| Formula | System | Functional | Remark | Piezoelectric constant e<sub>33</sub> [C m⁻²] | Piezoelectric constant e<sub>31</sub> [C m⁻²] | Piezoelectric constant e<sub>15</sub> [C m⁻²] | Piezoelectric stress constant e<sub>31</sub>,f of a clamped thin film [C m⁻²] |
|---|---|---|---|---|---|---|---|
| wurtzite ZnO with 4.17% Na and 4.17% Al on the cation sublattice | stress-free, one quasi-random Zn44Na2Al2O48 cell, single domain | LDA | not checked against measurements | 1.29 | -0.66 | -0.51 | -1.33 |
| wurtzite Al<sub>0.75</sub>Sc<sub>0.25</sub>N with 4.17% Mg and 4.17% Si on the cation sublattice | stress-free, one quasi-random Al32Sc12Si2Mg2N48 cell, single domain | r2SCAN | not checked against measurements | 2.18 | -0.68 | -0.27 | -1.79 |
| wurtzite GaN with Sc on 41.7% of the cation sites | (0001) film at -3% biaxial strain, one quasi-random Ga28Sc20N48 cell, single domain | LDA | not checked against measurements | 0.96 | -0.66 | -0.45 | -1.15 |
| wurtzite AlN with 25% Zn and 12.5% Ta on the cation sublattice | stress-free, one quasi-random Al30Zn12Ta6N48 cell, single domain | r2SCAN | not checked against measurements | 1.62 | -0.45 | -0.24 | -1.08 |